Simulation summary

A-type La2O3, Va_O, charge -1, spin 1/2, on the O site with 6 La at a mean 2.73 Å, about C3v symmetry, nucleus: La with 7 O at 2.31 to 2.75 Å, 3.98 Å from the atom with the most spin, mean of 3 alike | DFT-HSE06 (remark: hardly checked against measurements for such a metal; this charge is never the stable one; the defect's images may have set the spin's place; the orbital term is left out, and may be large; the isotropic part lacks core polarization) | principal ¹³⁹La hyperfine value (smallest in size) 13.5 MHz | principal ¹³⁹La hyperfine value (middle in size) 13.9 MHz | principal ¹³⁹La hyperfine value (largest in size) 14.6 MHz